Relaxed structures from a DFT study of Ru substituting for Al at the coincidence interface of Al3Sc(111) with N-terminated TiN(111)

They can include metastable forms and reference structures, such as a clean host or a free molecule. Learned potentials proposed many of the starting structures, and made any amorphous part.

A periodic cell (Al53N48RuSc18Ti36), relaxed in r2SCAN with the first 36 atoms held:
156
Lattice="8.6688 5.0049 0 -8.6688 5.0049 0 2.8896 -1.6683 21.8474" pbc="T T T"
Ti 1.438 -0.829 17.757
Ti -2.889 1.67 17.79
Ti -0.014 1.67 17.79
Ti 2.89 1.67 17.79
Ti 5.765 1.67 17.79
Ti -4.341 4.185 17.79
Ti -1.451 4.177 17.757
Ti 1.438 4.185 17.79
Ti 4.328 4.176 17.757
Ti 7.218 4.185 17.79
Ti 0.001 6.675 17.79
Ti 2.876 6.675 17.79
N 0.024 -0.012 19.089
N 2.853 -0.012 19.089
N -1.451 2.543 19.089
N 4.328 2.543 19.089
N -2.866 4.993 19.089
N -0.037 4.993 19.089
N 2.913 4.993 19.089
N 5.742 4.993 19.089
N 1.438 7.548 19.089
N -4.341 2.508 19.23
N 1.438 2.508 19.23
N 7.218 2.508 19.23
Al 1.438 0.788 20.223
Al -5.83 3.368 20.223
Al -2.852 3.368 20.223
Al -0.051 3.368 20.223
Al 2.928 3.368 20.223
Al 5.728 3.368 20.223
Al 8.707 3.368 20.223
Al -1.451 5.793 20.223
Al 4.328 5.793 20.223
Sc -1.451 0.84 20.412
Sc 4.328 0.84 20.412
Sc 1.438 5.845 20.412
Sc -1.452 0.845 0.831
Al 1.439 0.827 0.843
Al -0.018 3.349 0.845
Al 2.895 3.349 0.845
Al -2.891 3.35 0.846
Al 5.761 3.351 0.841
Sc -4.342 5.845 0.826
Al -1.454 5.834 0.844
Sc 1.433 5.842 0.831
Al 4.327 5.838 0.845
Al 0 8.352 0.847
Al 2.87 8.352 0.839
Al -2.889 1.683 3.224
Al -0.017 1.675 3.231
Al 2.886 1.672 3.21
Al -4.34 4.177 3.215
Sc -1.452 4.176 3.209
Al 1.434 4.184 3.231
Sc 4.331 4.183 3.202
Al 7.217 4.176 3.214
Al -2.897 6.677 3.214
Al -0.01 6.67 3.226
Al 2.885 6.681 3.211
Sc 1.435 9.176 3.202
Al -0.015 0.009 5.577
Sc -4.342 2.523 5.586
Sc 1.458 2.497 5.553
Al 4.319 2.513 5.582
Al -5.792 5.02 5.581
Al -2.91 5.02 5.57
Al 2.877 5.017 5.577
Al 5.784 5.035 5.568
Sc -1.462 7.511 5.587
Al 1.423 7.496 5.567
Al -1.397 2.558 5.688
Al -0.02 4.939 5.692
Al -5.75 3.346 7.941
Al 5.789 3.318 7.938
Al -2.804 3.358 7.923
Al -1.414 5.765 7.928
Al 4.318 5.874 7.941
Al -0.031 8.349 7.938
Al 1.357 0.979 7.969
Ru -0.008 3.343 8.008
Al 2.724 3.348 7.967
Sc 7.185 5.824 7.964
Sc -4.356 5.86 7.958
Sc 1.448 5.891 7.964
Sc -7.228 4.188 10.217
Sc -1.429 4.165 10.204
Sc 4.32 4.173 10.219
Al -0.031 1.712 10.323
Al 1.395 4.187 10.322
Al 2.933 1.648 10.406
Al -2.861 1.651 10.402
Al -4.329 4.224 10.389
Al 7.221 4.251 10.402
Al -2.926 6.648 10.388
Al 2.823 6.644 10.399
Al 0.034 6.663 10.4
N 1.45 2.507 11.401
N 7.216 2.521 11.385
N 4.32 7.514 11.387
N -0.035 0.043 11.518
N 2.918 0.023 11.532
N -1.454 2.475 11.515
N 4.334 2.476 11.532
N -2.926 5.031 11.534
N 0.024 5.035 11.515
N 2.841 5.022 11.519
N 5.799 5.029 11.536
N 1.439 7.487 11.537
Ti 1.434 0.834 12.824
Ti -5.79 3.347 12.832
Ti -2.891 3.347 12.828
Ti -0.011 3.347 12.818
Ti 5.767 3.347 12.832
Ti 2.888 3.353 12.824
Ti 8.669 3.351 12.826
Ti -1.451 5.841 12.829
Ti 4.326 5.838 12.828
Ti -1.441 0.842 12.854
Ti 4.324 0.845 12.86
Ti 1.444 5.839 12.853
N 1.438 -0.826 14.05
N -1.45 4.178 14.045
N 4.328 4.178 14.05
N -2.9 1.678 14.059
N -0.002 1.68 14.06
N 2.875 1.68 14.062
N 5.779 1.678 14.062
N -4.34 4.172 14.063
N 1.437 4.171 14.061
N 7.219 4.172 14.063
N -0.011 6.683 14.059
N 2.888 6.683 14.063
Ti -0.006 0.007 15.309
Ti 2.884 0.007 15.31
Ti -4.341 2.508 15.31
Ti -1.452 2.511 15.307
Ti 1.437 2.51 15.302
Ti 4.329 2.509 15.309
Ti 7.218 2.511 15.31
Ti -2.895 5.012 15.304
Ti -0.007 5.012 15.308
Ti 2.884 5.012 15.31
Ti 5.772 5.013 15.304
Ti 1.438 7.514 15.303
N -1.451 0.841 16.567
N 1.438 0.848 16.553
N 4.329 0.84 16.567
N -5.78 3.339 16.554
N -2.901 3.34 16.553
N 0 3.34 16.552
N 2.877 3.339 16.553
N 5.779 3.341 16.554
N 8.658 3.34 16.553
N 1.438 5.846 16.567
N -1.452 5.852 16.553
N 4.328 5.852 16.553

A periodic cell (Al53N48RuSc18Ti36), relaxed in r2SCAN with the first 36 atoms held:
156
Lattice="8.6688 5.0049 0 -8.6688 5.0049 0 2.8896 -1.6683 21.8474" pbc="T T T"
Ti 1.438 -0.829 17.757
Ti -2.889 1.67 17.79
Ti -0.014 1.67 17.79
Ti 2.89 1.67 17.79
Ti 5.765 1.67 17.79
Ti -4.341 4.185 17.79
Ti -1.451 4.177 17.757
Ti 1.438 4.185 17.79
Ti 4.328 4.176 17.757
Ti 7.218 4.185 17.79
Ti 0.001 6.675 17.79
Ti 2.876 6.675 17.79
N 0.024 -0.012 19.089
N 2.853 -0.012 19.089
N -1.451 2.543 19.089
N 4.328 2.543 19.089
N -2.866 4.993 19.089
N -0.037 4.993 19.089
N 2.913 4.993 19.089
N 5.742 4.993 19.089
N 1.438 7.548 19.089
N -4.341 2.508 19.23
N 1.438 2.508 19.23
N 7.218 2.508 19.23
Al 1.438 0.788 20.223
Al -5.83 3.368 20.223
Al -2.852 3.368 20.223
Al -0.051 3.368 20.223
Al 2.928 3.368 20.223
Al 5.728 3.368 20.223
Al 8.707 3.368 20.223
Al -1.451 5.793 20.223
Al 4.328 5.793 20.223
Sc -1.451 0.84 20.412
Sc 4.328 0.84 20.412
Sc 1.438 5.845 20.412
Sc -1.434 0.836 0.818
Al 1.452 0.821 0.826
Al -5.786 3.343 0.823
Al -2.874 3.342 0.824
Al -0.007 3.345 0.827
Al 2.908 3.343 0.825
Al 5.773 3.345 0.824
Sc -4.331 5.84 0.812
Al -1.438 5.826 0.823
Sc 1.451 5.833 0.817
Al 4.342 5.828 0.823
Al 0.016 8.346 0.823
Al -2.868 1.66 3.188
Al 0.018 1.666 3.19
Al 2.904 1.663 3.186
Al -4.317 4.166 3.178
Sc -1.438 4.169 3.164
Al 1.459 4.16 3.19
Sc 4.359 4.175 3.161
Al 7.236 4.167 3.184
Al -2.874 6.664 3.178
Al 0.019 6.666 3.188
Al 2.902 6.67 3.181
Sc 1.456 9.158 3.162
Sc -4.314 2.496 5.548
Al -1.435 2.484 5.528
Al 4.379 2.468 5.489
Al -5.722 4.992 5.49
Al -2.871 4.999 5.548
Al 0.024 5.013 5.527
Al 2.895 5.025 5.502
Al 8.658 4.996 5.503
Sc -1.426 7.501 5.549
Sc 1.47 2.493 5.574
Al 5.8 4.998 5.566
Al 1.464 7.502 5.566
Al 1.491 0.572 7.663
Al 3.143 3.438 7.663
Al -0.147 3.426 7.761
Al -2.905 3.334 7.915
Al 5.852 3.341 7.945
Sc -4.331 5.846 7.924
Al -1.447 5.862 7.915
Al 4.395 5.855 7.947
Al 0.022 8.29 7.945
Al 2.927 8.285 7.947
Sc -1.374 0.843 7.954
Sc 1.476 5.783 7.952
Ru 1.543 2.45 9.127
Sc 1.511 -0.622 10.211
Sc 4.19 4.014 10.211
Sc -1.453 4.18 10.201
Al 7.189 4.238 10.405
Al 5.781 6.611 10.397
Al 0.06 6.709 10.397
Al 2.819 6.678 10.403
Al -0.157 1.635 10.53
Al -4.37 4.24 10.453
Al 1.4 4.332 10.527
Al -2.962 6.676 10.454
N 7.23 2.525 11.38
N 4.323 7.501 11.38
N 1.369 2.551 11.515
N -2.934 5.036 11.532
N 5.768 5.011 11.516
N 1.439 7.522 11.516
N -0.047 0.027 11.56
N 2.934 -0.035 11.625
N -1.501 2.493 11.558
N 4.393 2.49 11.626
N 2.848 5.039 11.558
N -0.015 5.066 11.558
Ti 1.474 0.867 12.79
Ti 4.291 0.862 12.833
Ti 2.879 3.299 12.787
Ti -2.908 3.351 12.846
Ti 8.674 3.359 12.834
Ti 4.321 5.83 12.836
Ti -1.461 5.854 12.845
Ti 2.866 8.338 12.85
Ti -0.022 3.354 12.853
Ti 5.774 3.365 12.851
Ti 7.204 5.848 12.896
Ti 1.43 5.858 12.895
N 1.437 -0.819 14.054
N -0.004 1.68 14.071
N 2.875 1.68 14.072
N 5.773 1.683 14.071
N -4.347 4.175 14.071
N -1.467 4.187 14.064
N 1.437 4.173 14.071
N 4.32 4.175 14.055
N 7.222 4.178 14.078
N -0.018 6.692 14.073
N 2.884 6.677 14.077
N 5.757 6.685 14.073
Ti -0.01 0.009 15.314
Ti 2.884 0.006 15.312
Ti -1.465 2.517 15.321
Ti 1.433 2.513 15.307
Ti 4.329 2.51 15.312
Ti 7.225 2.52 15.32
Ti -2.9 5.015 15.318
Ti -0.02 5.02 15.321
Ti 2.88 5.014 15.314
Ti 5.776 5.018 15.321
Ti 1.435 7.51 15.319
Ti 4.323 7.503 15.32
N -1.45 0.844 16.573
N 4.324 0.842 16.573
N 1.438 0.851 16.557
N -5.782 3.34 16.558
N -2.909 3.342 16.56
N -0.003 3.342 16.555
N 2.876 3.339 16.557
N 5.779 3.342 16.558
N 8.66 3.342 16.562
N 1.436 5.843 16.572
N 4.326 5.848 16.562
N -1.456 5.857 16.56

A slab (Al53N48RuSc18Ti36), relaxed in r2SCAN with the first 36 atoms held:
156
Lattice="8.6688 5.0049 0 -8.6688 5.0049 0 0 0 33.49" pbc="T T F"
Ti -2.889 1.67 12.505
Ti -0.014 1.67 12.505
Ti 2.89 1.67 12.505
Ti -7.231 4.176 12.472
Ti -4.341 4.185 12.505
Ti -1.452 4.176 12.472
Ti 1.438 4.185 12.505
Ti 4.328 4.176 12.472
Ti 7.217 4.185 12.505
Ti -2.904 6.675 12.505
Ti 0.001 6.675 12.505
Ti 2.876 6.675 12.505
N -1.452 2.543 13.804
N 4.328 2.543 13.804
N -8.645 4.993 13.804
N -5.816 4.993 13.804
N -2.866 4.993 13.804
N -0.037 4.993 13.804
N 2.913 4.993 13.804
N 5.742 4.993 13.804
N 1.438 7.548 13.804
N -4.341 2.508 13.945
N 1.438 2.508 13.945
N -1.451 7.513 13.945
Al -5.83 3.368 14.939
Al -2.852 3.368 14.939
Al -0.051 3.368 14.939
Al 2.928 3.368 14.939
Al 5.728 3.368 14.939
Al -7.231 5.793 14.939
Al -1.451 5.793 14.939
Al 4.328 5.793 14.939
Al 0.038 8.373 14.939
Sc -1.452 0.84 15.127
Sc -4.341 5.845 15.127
Sc 1.438 5.845 15.127
N -0.006 0.004 6.502
N -4.341 2.507 6.503
N -1.451 2.507 6.502
N 1.439 2.507 6.503
N 4.329 2.507 6.502
N -5.785 5.009 6.502
N -2.895 5.009 6.502
N -0.006 5.009 6.502
N 2.884 5.009 6.502
N 5.773 5.009 6.502
N -1.451 7.512 6.503
N 1.439 7.512 6.502
Ti -1.451 0.838 7.33
Ti 1.439 0.838 7.331
Ti -5.785 3.341 7.331
Ti -2.895 3.341 7.332
Ti -0.006 3.341 7.331
Ti 2.884 3.341 7.331
Ti 5.773 3.341 7.331
Ti -4.34 5.843 7.33
Ti -1.451 5.843 7.332
Ti 1.439 5.843 7.33
Ti 4.328 5.843 7.332
Ti -0.006 8.346 7.332
N -2.895 1.673 8.868
N -0.007 1.673 8.868
N 2.884 1.673 8.868
N -7.23 4.176 8.866
N -4.341 4.176 8.868
N -1.451 4.176 8.866
N 1.439 4.176 8.868
N 4.328 4.176 8.866
N 7.218 4.176 8.868
N -2.896 6.678 8.868
N -0.006 6.678 8.868
N 2.883 6.678 8.868
Ti -0.008 0.007 10.025
Ti -4.34 2.508 10.033
Ti -1.451 2.506 10.025
Ti 1.439 2.508 10.033
Ti 4.328 2.506 10.025
Ti -5.783 5.011 10.025
Ti -2.897 5.012 10.024
Ti -0.004 5.011 10.025
Ti 2.882 5.012 10.025
Ti 5.775 5.011 10.024
Ti -1.451 7.513 10.033
Ti 1.439 7.511 10.025
N -1.451 0.84 11.29
N 1.438 0.845 11.277
N -5.781 3.34 11.276
N -2.9 3.339 11.277
N -0.002 3.34 11.276
N 2.879 3.339 11.277
N 5.777 3.34 11.276
N -4.341 5.845 11.29
N -1.451 5.849 11.277
N 1.438 5.845 11.29
N 4.328 5.849 11.277
N -0.01 8.345 11.277
Al -2.907 1.681 17.4
Al 0.005 1.684 17.398
Al 2.874 1.68 17.405
Sc -7.229 4.181 17.388
Al -4.34 4.161 17.399
Sc -1.449 4.177 17.381
Al 1.437 4.161 17.398
Sc 4.326 4.173 17.387
Al -2.882 6.687 17.399
Al -0.015 6.688 17.401
Al 2.894 6.686 17.4
Al -1.451 9.17 17.4
Sc -1.446 7.521 19.749
Al 0 0.014 19.773
Al -1.451 2.508 19.767
Sc 1.438 2.509 19.756
Al 4.323 2.516 19.786
Al -5.795 5.012 19.787
Al -2.893 5.01 19.765
Al -0.004 5.012 19.766
Al 2.881 5.002 19.771
Al 5.774 5.011 19.766
Al 1.441 7.514 19.766
Sc 4.323 7.505 19.751
Sc -1.446 0.849 22.121
Al -2.9 3.346 22.123
Al -0.016 3.348 22.115
Al 5.779 3.346 22.127
Sc -4.326 5.837 22.114
Al -1.453 5.849 22.125
Sc 1.436 5.839 22.121
Al 4.321 5.821 22.125
Al 2.883 8.342 22.126
Al 0.012 8.367 22.124
Al 1.485 0.888 22.234
Al 2.865 3.277 22.235
Sc -1.458 4.184 24.441
Al -2.851 1.669 24.503
Al 0.072 1.681 24.493
Ru 2.851 1.696 24.519
Al 1.474 4.112 24.495
Sc 4.346 4.192 24.492
Al 7.228 4.213 24.512
Al -4.391 4.298 24.522
Al 0.021 6.646 24.503
Al -3.027 6.664 24.524
Al 2.857 6.655 24.513
Sc 1.436 9.164 24.492
Sc -4.326 2.512 26.775
Sc 1.467 2.493 26.82
Al -5.735 5.062 26.846
Al -4.358 7.448 26.847
Sc -1.449 7.5 26.776
Al -1.446 2.48 26.909
Al -2.881 5.003 26.93
Al 0.022 5.022 26.904
Al 5.804 5.018 26.96
Al 8.613 5 27.003
Al 2.87 5.062 26.997
Al 1.452 7.482 26.96

A slab (Al53N48RuSc18Ti36), relaxed in r2SCAN with the first 36 atoms held:
156
Lattice="8.6688 5.0049 0 -8.6688 5.0049 0 0 0 33.49" pbc="T T F"
Ti -2.889 1.67 12.505
Ti -0.014 1.67 12.505
Ti 2.89 1.67 12.505
Ti -7.231 4.176 12.472
Ti -4.341 4.185 12.505
Ti -1.452 4.176 12.472
Ti 1.438 4.185 12.505
Ti 4.328 4.176 12.472
Ti 7.217 4.185 12.505
Ti -2.904 6.675 12.505
Ti 0.001 6.675 12.505
Ti 2.876 6.675 12.505
N -1.452 2.543 13.804
N 4.328 2.543 13.804
N -8.645 4.993 13.804
N -5.816 4.993 13.804
N -2.866 4.993 13.804
N -0.037 4.993 13.804
N 2.913 4.993 13.804
N 5.742 4.993 13.804
N 1.438 7.548 13.804
N -4.341 2.508 13.945
N 1.438 2.508 13.945
N -1.451 7.513 13.945
Al -5.83 3.368 14.939
Al -2.852 3.368 14.939
Al -0.051 3.368 14.939
Al 2.928 3.368 14.939
Al 5.728 3.368 14.939
Al -7.231 5.793 14.939
Al -1.451 5.793 14.939
Al 4.328 5.793 14.939
Al 0.038 8.373 14.939
Sc -1.452 0.84 15.127
Sc -4.341 5.845 15.127
Sc 1.438 5.845 15.127
N -0.006 0.004 6.502
N -4.341 2.507 6.503
N -1.451 2.507 6.502
N 1.439 2.507 6.503
N 4.328 2.507 6.502
N -5.786 5.009 6.502
N -2.896 5.009 6.502
N -0.006 5.009 6.502
N 2.884 5.009 6.502
N 5.773 5.009 6.502
N -1.451 7.512 6.503
N 1.439 7.512 6.502
Ti -1.451 0.839 7.33
Ti 1.439 0.838 7.332
Ti -5.785 3.341 7.332
Ti -2.895 3.341 7.332
Ti -0.006 3.341 7.332
Ti 2.884 3.341 7.332
Ti 5.773 3.341 7.332
Ti -4.341 5.843 7.33
Ti -1.451 5.843 7.332
Ti 1.439 5.843 7.33
Ti 4.328 5.843 7.332
Ti -0.006 8.346 7.332
N -2.896 1.673 8.868
N -0.007 1.673 8.868
N 2.884 1.673 8.868
N -7.23 4.176 8.867
N -4.341 4.176 8.868
N -1.451 4.176 8.866
N 1.439 4.176 8.868
N 4.328 4.176 8.867
N 7.218 4.176 8.868
N -2.896 6.678 8.868
N -0.006 6.678 8.868
N 2.883 6.678 8.868
Ti -0.008 0.007 10.025
Ti -4.34 2.508 10.033
Ti -1.451 2.506 10.025
Ti 1.439 2.508 10.033
Ti 4.328 2.506 10.025
Ti -5.783 5.011 10.025
Ti -2.897 5.012 10.024
Ti -0.004 5.011 10.025
Ti 2.882 5.012 10.025
Ti 5.775 5.011 10.025
Ti -1.451 7.513 10.033
Ti 1.439 7.511 10.025
N -1.451 0.84 11.29
N 1.438 0.844 11.277
N -5.782 3.34 11.276
N -2.9 3.34 11.276
N -0.003 3.34 11.276
N 2.879 3.34 11.276
N 5.777 3.34 11.276
N -4.341 5.845 11.29
N -1.451 5.849 11.277
N 1.438 5.845 11.29
N 4.328 5.849 11.277
N -0.01 8.345 11.277
Al -2.907 1.683 17.4
Al 0.003 1.682 17.398
Al 2.874 1.682 17.401
Sc -7.233 4.177 17.384
Al -4.341 4.166 17.398
Sc -1.449 4.177 17.389
Al 1.438 4.165 17.397
Sc 4.328 4.18 17.383
Al 7.216 4.168 17.402
Al -2.887 6.687 17.399
Al -0.017 6.688 17.4
Al 2.891 6.687 17.402
Sc 1.438 2.51 19.747
Al -0.006 0.008 19.771
Sc -4.343 2.513 19.752
Al -1.452 2.509 19.772
Al 4.328 2.516 19.766
Al -5.79 5.012 19.766
Al -2.894 5.013 19.767
Al -0.005 5.015 19.771
Al 2.884 5.013 19.771
Al 5.769 5.013 19.773
Sc -1.454 7.515 19.752
Al 1.438 7.519 19.774
Al 1.434 0.836 22.129
Al -2.906 3.341 22.132
Al -0.004 3.345 22.123
Al 5.768 3.345 22.135
Al -5.787 3.351 22.136
Al 2.887 3.355 22.128
Al 4.327 5.841 22.138
Sc 7.213 5.842 22.136
Sc -4.345 5.852 22.114
Al -1.452 5.861 22.134
Sc 1.441 5.858 22.135
Al -0.001 8.355 22.136
Al -0.032 1.649 24.529
Al 2.889 1.675 24.482
Sc -7.226 4.194 24.493
Al -4.309 4.221 24.547
Sc -1.449 4.18 24.474
Al 1.452 4.218 24.527
Sc 4.319 4.171 24.493
Al 7.211 4.185 24.538
Al -2.914 6.633 24.549
Al 5.798 6.643 24.53
Al 0.04 6.681 24.529
Al 2.879 6.687 24.54
Ru -2.812 4.964 26.603
Sc 1.481 2.488 26.8
Sc -4.303 2.531 26.86
Al -1.446 2.546 26.924
Al -5.598 5.039 26.87
Al -0.033 4.996 26.924
Al -4.27 7.347 26.873
Sc -1.448 7.476 26.859
Al -0.047 0.04 26.986
Al 2.837 5.035 26.983
Al 5.799 5.001 26.986
Al 1.464 7.501 26.989
